DFT (PBEsol) predicts that orthorhombic Ca$_2$SnO$_4$ (Pbam, orthorhombic) (+2% equibiaxial strain in (100)) has an energy relative to the unstrained cell of 7.844 meV/atom and a mean in-plane stress, positive in tension of 4.894 GPa.